zinc blende beryllium telluride
functional: r2SCAN
change of the gap with temperature near 300 K at a fixed lattice, with r2SCAN's phonons: -0.299 meV/K

SnGeO3 in C2/m
functional: r2SCAN
density: 4.82 g/cm³
energy above competing phases: 5 meV/atom
cohesive energy: 4.79 eV/atom

wurtzite-stannite copper cadmium germanium sulfide
functional: r2SCAN+rVV10, at 0 K, by one route
spontaneous polarisation: 64.7 μC/cm²

LaAgNb4O12 in P2
functional: r2SCAN
density: 5.55 g/cm³
cohesive energy: 6.55 eV/atom

tantalum(IV) sulfide in R-3m
functional: optB86b-vdW
net moment: 0.00 μB per atom

BiSeI in C2/m
functional: r2SCAN+rVV10
lowest optical vibration at Γ: 37 cm⁻¹
highest vibration at Γ, with the longitudinal shift: 183 cm⁻¹

Ga4SnTeSe3 in Pnma
functional: perturbation theory for the dielectric response (r2SCAN)
electronic permittivity behind the polarons: 8.72

ZrCl3 in P-62m
functional: r2SCAN+D4
static permittivity: 10.2